Simulation summary

| Formula | Space group | System | Method | Density of states within about 0.4 eV of the Fermi energy [states/eV per atom] |
|---|---|---|---|---|
| Ca2Ag4Al5 | No. 69 | Zn_{Al} (site 3 of 3), 1 in every 15 substituted | SG4 | 0.323 |
| FeCoPd2P2 | No. 115 | As_{P}, 1 in every 8 substituted | r²SCAN+SOC | 0.571 |